{"formula": "uncovered MgO(100) substrate", "case": "one impact of a neutral 25 eV H atom, incident along the normal, on a line that passes 1.09 Å from O at the top and 1.11 Å from Mg at the top, slab at 0 K", "xc": "r2SCAN molecular dynamics", "remark": "not checked against measurements; the slab is thin for this impact; one trajectory, not a mean", "number of the slab's bonds left broken": 0.00}
{"formula": "amorphous InGaZnO4 with no surface termination", "case": "one impact of a neutral 5 eV F atom, perpendicular incidence, aimed 0.1 Å off the highest In atom, path 1.69 Å from O (at the top) and 0.10 Å from In (1.2 Å below the top), substrate at 0 K", "xc": "r2SCAN molecular dynamics", "remark": "not checked against measurements; one trajectory, not a mean; a learned potential made the glass", "number of the slab's bonds left broken": 0.00}
{"formula": "pristine Si(100) in the p(2×2) asymmetric-dimer structure", "case": "one impact of a neutral 25 eV F atom, θi = 0° from the normal, aim point 0.1 Å off the topmost Si, impact parameter b = 0.10 Å (top Si) and 1.82 Å (Si, 1.4 Å deep), T_slab = 0 K", "xc": "r2SCAN molecular dynamics", "remark": "not checked against measurements; the pseudopotentials make the closest collision's repulsion too low; the slab is thin for this impact; an atom too slow to escape was removed all the same; not converged with the k-mesh; one trajectory, not a mean", "number of the slab's bonds left broken (between the atoms that remain, after relaxing)": 6, "number of new bonds in the slab (between the atoms that remain, after relaxing)": 13}
{"formula": "bare Cu(111)", "case": "one impact of a neutral 25 eV Xe atom, incident along the normal, aimed at a point 0.1 Å from the highest Cu atom, on a line that passes 0.10 Å from Cu at the top and 1.36 Å from Cu 2.1 Å below the top, slab at 0 K", "xc": "r2SCAN molecular dynamics", "remark": "not checked against measurements; one trajectory, not a mean", "number of the slab's bonds left broken": 0.00}